DFT results

We ran HSE06-D3(BJ)//r2SCAN+rVV10 on Hf(NO3)4 adsorbed on OH-terminated amorphous SiO$_{2}$ (4.1 OH nm⁻²) (cell footprint 1.45 nm²) (remark: not checked against measurements; one patch of a glass that a learned potential made; the slab has a lower form) and found that its molecular adsorption energy (negative if bound) is -1.44 eV.
When HfO$_{2}$:Ce in the polar orthorhombic phase at 6.25% cation substitution, the dopants filling adjacent (010) cation planes in turn (zero stress, Hf$_{30}$Ce$_{2}$O$_{64}$ supercell, homogeneous switching with the polar and spacer layers exchanging roles) is calculated with r²SCAN (remark: the same calculation in r2SCAN+rVV10 missed its lab check; another path to the same state is lower; real films switch at far lower fields), the intrinsic coercive field from the path's steepest slope (forward) is 15.6 MV/cm and the intrinsic coercive field from the path's steepest slope (backward) is 15.6 MV/cm.
We ran ωB97M-V//r2SCAN+rVV10 on AlCl3(ads) on bare β-phase Si3N4(0001) (coverage 0.67 per nm², intact) (remark: not checked against measurements; the surface is metastable, as it has a lower form; at best metastable, as a reacted form is lower in r2SCAN+rVV10) and found that its adsorption energy (against half a free Al2Cl6 molecule) is -3.59 eV.
We ran HSE06-D3(BJ)//r2SCAN+rVV10 on the reaction Al (adatom) + Ga (top layer) → Al (top layer) + Ga (adatom) (an adatom's exchange into the top layer) on clean (110)-oriented GaAs surface (cell cross-section 1.35 nm² parallel to the surface) (remark: not checked against measurements) and found that its reaction energy is -0.68 eV.
We ran ωB97X-D3(BJ) on gaseous ZrMeCl⁺ (doublet, cation of: chloro(methyl)zirconium) and found that its Zr-C distance is 2.122 Å, its Zr-Cl distance is 2.252 Å and its C-Zr-Cl angle is 105 degrees.
When the reaction Si2H6* + Cl* → SiH3SiH2* + HCl* on Mo/Si-terminated tetragonal MoSi2(110) is calculated with harmonic transition-state theory on r2SCAN+rVV10//rev-vdW-DF2 (remark: the same calculation in rev-vdW-DF2 missed its lab check on barriers; an adsorbate has partly split), the log10 of the forward rate constant in s⁻¹ (200 °C, per site at unit coverages) is 0.5, the log10 of the forward rate constant in s⁻¹ (300 °C, per site at unit coverages) is 2.7, the log10 of the forward rate constant in s⁻¹ (400 °C, per site at unit coverages) is 4.2 and the log10 of the backward rate constant in s⁻¹ (300 °C, per site at unit coverages) is 9.4.
When the gas-phase dissociative electron attachment e⁻ + Hf(GeH3)Cl3 → HfCl3 + GeH3⁻ is calculated with ωB97M-V//ωB97X-D3(BJ) (remark: not checked against measurements), the thermochemical threshold energy at 0 K is 0.99 eV.
We ran r2SCAN-D4//ωB97X-D3(BJ) on the gas-phase dissociative electron attachment e⁻ + Ru(allyl)I(CO) → Ru(allyl)(CO) + I⁻ (remark: not checked against measurements) and found that its thermochemical threshold energy at 0 K is 0.05 eV.
We ran HSE06 on r2SCAN geometries on an O atom (bonded to 3 Ga; 3.47 Å from the defect) at interstitial H (charge +1; as a hydroxyl; nearest metals Ga at 2.4 Å, Ga at 2.5 Å, Ga at 2.5 Å, Ga at 2.7 Å and Ga at 2.8 Å) in Ga$_{2}$O$_{3}$ (amorphous) (remark: such values missed their lab check; a learned potential made the glass) and found that its quadrupole coupling C_Q of ¹⁷O is 6.29 MHz.
When the reaction MoO2Cl2 → MoO2Cl* + Cl* at a full inhibitor layer of butylphosphonic acid (bound by BuPO3H2 → PC4H10O3* + ½ H2; 5.9 per nm²), less one molecule per cell, on clean Mo(110) (cell footprint 1.54 nm²) is calculated with r2SCAN+rVV10 (remark: the reference layer relaxed to a lower form), the Bader charge of the reacting Cl atom at the transition state is -0.59 e.
We ran r2SCAN ΔSCF on an O atom (neighbours Zn at 1.93 Å (which has 4 O), Zn at 1.96 Å (4 O), In at 2.22 Å (6 O), In at 2.32 Å (5 O)) in amorphous InZnO_x (In/Zn = 1/2) (defect-free, melt-quenched sample 1) (remark: not checked against measurements; a learned potential made the glass) and found that its core-level O 1s binding-energy shift (relative to its element's mean in the defect-free film) is 0.11 eV.
We ran ωB97X-D3(BJ) on the gas-phase insertion MoH2Cp2 + SiH2 → MoH(SiH3)Cp2 and found that its Mo-H distance (broken bond, in the product) is 3.40 Å, its Mo-H Mayer bond order (broken bond, in the product) is 0.02, its Mo-Si distance (new bond in the product) is 2.49 Å, its Mo-Si Mayer bond order (new bond in the product) is 0.89, its Si-H distance (new bond in the product) is 1.50 Å and its Si-H Mayer bond order (new bond in the product) is 0.93.
We ran PBEsol on polar orthorhombic HfO$_{2}$ (space group 29) with a cation-site Ti fraction of 12.5% (mechanically free, single Hf$_{28}$Ti$_{4}$O$_{64}$ SQS, monodomain, long axis as 1, polarization as 3, sign of P taken from the fluorite reference) (remark: not checked against measurements) and found that its elastic constant C11 is 325 GPa, its elastic constant C22 is 384 GPa, its elastic constant C33 is 373 GPa, its elastic constant C23 is 118 GPa, its elastic constant C13 is 85 GPa and its elastic constant C12 is 121 GPa.
When Mg and Nb co-doped wurtzite GaN (25% and 12.5% of cation sites, respectively) (zero external stress, random alloy modelled by one Ga$_{30}$Mg$_{12}$Nb$_{6}$N$_{48}$ SQS) is calculated with PBEsol (remark: not checked against measurements), the lattice constant a is 3.265 Å and the lattice constant c is 5.224 Å.
We ran HSE06 (relaxed in HSE06) on N occupying the oxygen site in amorphous 2:1:2 In-Ga-Zn oxide (O site, original bond lengths 1.96 Å (Zn) and 2.10, 2.18, 2.33 Å (In), Fermi energy at the CBM, relative to ½N$_{2}$ and ½O$_{2}$) (remark: a learned potential made the glass; not checked against measurements, and a related check on crystals missed; one site in one model; may include the glass's own relaxation) and found that its formation energy (charge 0) is 4.74 eV and its formation energy (charge -1) is 4.19 eV.
We ran scalar-relativistic r2SCAN on an isolated neutral Te–Ir atom pair (lowest state identified, spin-unrestricted SCF) and found that its expectation value of S² (0.4 Å apart) is 0.76, its expectation value of S² (0.45 Å apart) is 0.75, its expectation value of S² (0.5 Å apart) is 0.75, its expectation value of S² (0.6 Å apart) is 1.45, its expectation value of S² (0.7 Å apart) is 0.76 and its expectation value of S² (0.8 Å apart) is 0.76.
We ran r2SCAN on HSE06 geometries on C at the O position (C$_\text{O}$) in monoclinic hafnium oxide (charge -1, spin 1/2, on the O site with 4 Hf at a mean 2.20 Å, about C1 symmetry, nucleus: Hf with 6 O at 2.04 to 2.27 Å and 1 C at 2.27 Å, 2.27 Å from the atom with the most spin) (remark: this charge is never the stable one) and found that its net spin on the atom (in its Voronoi cell) is 0.091 electrons.
When an O atom (bonded to 1 In and 2 Ga; 3.36 Å from the defect) at interstitial H (charge -1; as H on metal; nearest metals Zn at 1.6 Å, In at 1.9 Å, Ga at 2.8 Å, In at 2.9 Å and In at 2.9 Å) in amorphous In-Ga-Zn-O (In:Ga:Zn = 1:2:1) is calculated with HSE06 on r2SCAN geometries (remark: such values missed their lab check; a learned potential made the glass; usually not the lowest form at this charge), the quadrupole coupling C_Q of ¹⁷O is 5.41 MHz.
When Cu at the Y position (Cu$_\text{Y}$) in C-type yttrium oxide (Wyckoff 8a site, 6-fold coordinated by O, mean neighbour distance 2.28 Å) is calculated with r²SCAN, the distance from the Cu atom to its nearest neighbour, O (charge -1) is 2.10 Å, the displacement of the Cu atom from the lattice site (charge -1) is 0.01 Å, the distance from the Cu atom to its nearest neighbour, O (charge -2) is 1.87 Å and the displacement of the Cu atom from the lattice site (charge -2) is 1.16 Å.
We ran PBEsol (partly with r2SCAN force constants) + T-matrix and Boltzmann transport on Ca at the In position (Ca$_\text{In}$) in InAs (indium arsenide) (charge -1, defect conc. 1E20 cm-3, w/o free-carrier scattering) (remark: the same calculation in r2SCAN missed its lab check on dopants that give free carriers; the defect's scattering is probably a little low; the host's gap nearly or wholly closes in this functional) and found that its lattice thermal conductivity at 300 K (free paths limited by boundaries to 20 nm) is 2.45 W/(m K), its lattice thermal conductivity at 300 K (free paths limited by boundaries to 100 nm) is 4.20 W/(m K) and its lattice thermal conductivity at 300 K (free paths limited by boundaries to 1000 nm) is 6.45 W/(m K).
We ran transition-state theory on PBEsol on an isolated Cu adatom on 2 ML of pseudomorphic Ir on Rh(111) (remark: not checked against measurements; the added element's arrangement is assumed; only a scale, as the barrier is under 3 kT) and found that its rate per path of hopping in the easiest direction (400 °C) is 1.5e+11 s⁻¹.
We ran PBEsol on Lu-doped wurtzite AlN with Lu on 16.7% of cation sites (zero stress, single Al$_{40}$Lu$_{8}$N$_{48}$ SQS, homogeneous polarization switching via the nonpolar h-BN-like phase) (remark: not checked against measurements) and found that its switching barrier is 163.1 meV per formula unit, its energy of the reversed state relative to the start, with the dopants left in place is 2.5 meV per formula unit and its spontaneous polarization (half the charge switched along c) is 120.8 μC/cm².
When a Zn atom (bonded to 4 O; 3.82 Å from the defect) at interstitial H (charge -1; as a hydroxyl; nearest metals Ga at 2.4 Å, Ga at 2.5 Å, Zn at 2.6 Å, Zn at 2.7 Å and In at 2.8 Å) in amorphous In-Ga-Zn-O (In:Ga:Zn = 1:3:2) is calculated with r²SCAN (remark: not checked against measurements; a learned potential made the glass; metals trap two of the electrons, and in HSE06 such forms are almost never as stable as charge +1; without the cell's charged background, about 0.2 eV higher per unit of positive charge; with the core hole its sign may differ), the initial-state Zn 1s binding-energy shift (relative to its element's mean in the defect-free film) is -0.30 eV and the initial-state Zn 1s binding-energy shift (relative to the same atom without the defect) is -0.05 eV.
When the (311) surface of cubic MgO (magnesium oxide) (Fm$\bar{3}$m, cubic) (Mg atom 1.66 Å below the topmost atom on the O-terminated face of a relaxed 16.4 Å thick (1×1) slab, opposite face Mg-terminated, cleaved between planes 0.63 Å apart) is calculated with r²SCAN (remark: may depend on the slab's thickness), the outward displacement from the bulk site is 0.12 Å, the lateral displacement from the bulk site is 0.05 Å, the Bader charge is 1.68 e, the shortest Mg-O distance is 2.048 Å and the atomic magnetic moment is 0.00 μB.